Crystal; Symmetry; Case; Method; Strain-induced change in total energy [meV atom⁻¹]; avg. in-plane stress (+ = tension) [GPa]
orthorhombic BaSrTiPbO6; Pmm2, orthorhombic; (001) in-plane biaxial strain of +2.4%; DFT-PBE; 11.09; 4.951